Calculated properties

optB88-vdW//rev-vdW-DF2 predicts that the cleavage of adsorbed CH2CO to adsorbed CH2 plus adsorbed CO on Si-terminated MnP-type RhSi(011) (b < a < c) precovered to 15.2 Si per nm² (surface cell area 1.58 nm²) (remark: not checked against measurements; an adsorbed state may be short-lived; the surface itself rearranges) has a reaction energy relative to isolated adsorbed species, without coadsorbate interactions of 0.11 eV.
r2SCAN meta-GGA gives Cl impurity at the bcc W Σ9 (114)[1-10] symmetric tilt GB (boundary loaded with 1.17 solute atoms per nm²) (remark: this method missed its lab check) a lowest segregation energy E_seg,min with respect to the most stable solute site in bulk W (negative if bound) of -3.21 eV.
PBEsol on r2SCAN geometries gives Sb in solid solution in Mo2C (space group Pbcn) (element-rich limits at μ_i = μ_i(pure element) or where a vacancy formation energy reaches zero, other compounds neglected) (remark: the same calculation in r2SCAN missed its lab check; this route is in doubt) an activation energy for Mo-vacancy-mediated diffusion at equilibrium under Mo-rich conditions, referenced to the most stable site of 5.06 eV and a Q (V_Mo mechanism, equilibrium, C-rich, from the most stable site) of 4.75 eV.
r2SCAN meta-GGA gives C on As's site next to a vacancy of As in zinc-blende AlAs (space group F-43m) (charge +2, Cs symmetry, local vibrational mode: the 3rd highest of 8, mainly a stretch of Al-C) (remark: the structure may be metastable in r2SCAN) a vibrational frequency in the harmonic approximation of 574 1/cm, a harmonic wavenumber for a supercell of 64 lattice sites with single-k-point sampling of 567 1/cm and a harmonic LVM frequency (defect carbon as ¹³C instead of ¹²C) of 556 1/cm.
LDA on r2SCAN+rVV10 geometries predicts that a short-circuited CoSi2(001)/Hf0.5Zr0.5O2(001)/CoSi2(001) capacitor with a ferroelectric Pca2_1 film and Si-terminated electrodes (8 cation planes thick, ordered alloy, fluorite-type CoSi2 strained to fit the film, abrupt single-domain model, polarization counted from cubic fluorite, with 1/2 O added and 1/2 H added for each outermost cation at its top interface) (remark: not checked against measurements; the electrode is strained by up to 5.1%; an electrode reconstructed) has an areal energy difference ΔE/A (polarised up minus polarised down) of 0.32 J/m².
optB88-vdW//rev-vdW-DF2 gives CH3OH* + Cl* → CH3O* + HCl* over Mo(110) at an Cl precoverage of 8.9 per nm² (surface cell area 1.12 nm²) (remark: not checked against measurements; the layer rearranges into a higher form than its reference, and a lower one may exist) a reaction energy relative to isolated adsorbed species, without coadsorbate interactions of -0.21 eV.
HSE06 on r2SCAN geometries predicts that N substituting for S at the Zn core of a 30° Shockley partial in ZnS (space group F-43m) (Burgers vector 1/6⟨112⟩, line along ⟨110⟩, glide plane (111), core structure: glide set, unreconstructed, one defect per 15.2 Å of line) (remark: not checked against measurements) has a most stable charge state at the dislocation core with the Fermi level at mid-gap of -1 e, a most stable charge state in the bulk with the Fermi level at mid-gap of -1 e and a bulk defect level (0/-1) above E_v of 0.15 eV.
r2SCAN+rVV10//rev-vdW-DF2 predicts that CH2CHCHCCH2 adsorbed on Al/Cu-terminated η2-CuAl(001) (axes b < c < a) (remark: the same calculation in rev-vdW-DF2 missed its lab check on binding energies) has a harmonic ΔG_ads at 200 °C, 10 Pa of -1.14 eV, a harmonic ΔG_ads at 300 °C, 10 Pa of -0.84 eV and a harmonic ΔG_ads at 400 °C, 10 Pa of -0.53 eV.
PBEsol ΔSCF on HSE06 geometries gives an O atom (bonded to 2 Zn at 1.89 to 1.93 Å and 1 In at 2.01 Å; 6.0 Å from the defect's centre; 6.3 Å into the amorphous InGaZn4O7 from the interface) at N on O's site with added H (charge +5; spin moment 1 μB; 6.7 Å into the amorphous InGaZn4O7 from the interface) in a stack of amorphous Al2O3/amorphous InGaZn4O7 heterostructure (remark: atoms' shifts narrowly missed their lab check; one small model of the interface; includes a wider rearrangement of the stack; an unsure alignment; atoms move off their sites) an O 1s initial-state shift referenced to the same atom without the defect of 0.32 eV and a final-state component of the O 1s CLS vs. the same atom in the defect-free cell of 0.06 eV.
r2SCAN meta-GGA gives an O atom (bonded to 2 In and 1 Ga; 3.41 Å from the defect) at an O vacancy holding one H (charge +1; as H on metal; the missing O was bonded to 2 Ga; nearest metals Ga at 1.8 Å, Ga at 2.0 Å, Ga at 2.7 Å, In at 3.3 Å and In at 3.6 Å) in amorphous ternary oxide containing indium and gallium in a mole ratio of 1 to 2 (remark: such values missed their lab check; a learned potential made the glass) a ¹⁷O quadrupole coupling constant (C_Q) of 5.46 MHz and an electric field gradient asymmetry parameter of 0.39.
RPBE//rev-vdW-DF2 predicts that the decomposition of surface-bound CH3OH to surface-bound CH3O and H on Ir(211) with 9.1 coadsorbed CO per nm² (surface cell area 1.09 nm²) (remark: the reactant is unbound in this method, so this means little) has an activation energy (E_a) relative to the adsorbed reactant state of 0.93 eV.
HISS + one-dimensional multiphonon theory with HSE06 coupling gives C on Si's site next to interstitial H in alpha-quartz SiO2 (space group P3221) (net spin 0 μB at charge +1 and 1 μB at charge 0, in a metastable form at charge +1) (remark: it has rearranged away from the named sites; one charge is never the lowest (negative U); one vibration describes it poorly; such values missed their lab check badly, and real capture can be far faster) a hole capture cross section by direct multiphonon emission at 300 K for the defect in charge state 0 of 3.9e-24 cm².